First-principles data

* cubic Mg1 Te1 [F$\bar{4}$3m, No. 216]: DFT (PBEsol) (remark: without LO-TO splitting) highest-frequency Γ mode without LO–TO splitting 239 cm-1 [measured: Mg1 Te1 (phase not stated): zone-centre TO phonon = 235 cm⁻¹ (300 K, Raman spectroscopy)]
* cubic CaTiO3 [Pm-3m]: HSEsol calculated direct band gap 3.768 eV [measured: CaTiO3 (orthorhombic perovskite, Pnma): smallest direct gap = 3.5 eV (Gamma-Gamma, approximate)]
* orthorhombic Mo1 Si6 W2 [C222, No. 21]: DFT (LDA) volume per atom 13.1 Å^3/atom
* cubic As1 Ba2 O6 Ta1 [Fm$\bar{3}$m, No. 225]: MACE-MPA-0 (machine-learned potential) lowest Γ-point phonon frequency excluding acoustic modes (imaginary reported as negative) -192.4 cm-1
* cubic Ga1 Li3 Pb1 Te4 [P$\bar{4}$3m, No. 215]: BLYP calculated direct band gap 0.391 eV
* rhombohedral Te3 V2 [R$\bar{3}$, No. 148]: PET-OMat-S (machine-learned potential) volume per atom 25.1 Å^3/atom
* tetragonal Cl6 Cs2 Pb1 Sn1 [P4/m, No. 83], ε_[110] = -1%, uniaxial: DFT (PBE) harmonic average of the effective mass of holes over crystal directions 0.221 m₀, strain energy E$_s$ 0.379 meV per atom, axial stress under uniaxial loading (tensile positive) -0.336 GPa
* SiO2 [P6222], +2% biaxial strain in the (0001) plane: Tersoff (force field) strain energy E$_s$ 3.715 meV per atom, average in-plane normal stress (+ tensile, − compressive) 2.095 GPa
* cubic Co2 Ge1 V1 [Fm$\bar{3}$m, No. 225], at 8 GPa: DFT (PBEsol) lattice constant a 5.628 angstrom, ρ$_{calc}$ 8.998 g/cm³, mean NN distance 2.437 angstrom, shortest Ge–neighbor distance in the first coordination shell 2.437 angstrom, longest Ge–neighbour distance in the first coordination sphere 2.437 angstrom, change in cell volume -3.282 %
* KH [Fm-3m]: DFT (PBE) m$_e$* 0.52 m₀
* trigonal C3 Ta1 V1 W1 [P3m1, No. 156]: DFT (PBE) density of states at the Fermi level 0.475 states/eV per atom
* Hf1 S1 Se1 Sn2 Te4, two-dimensional crystal: revPBE (remark: doubtful: it includes the strain energy of another functional's geometry) ΔH$_f$ -0.43 eV/atom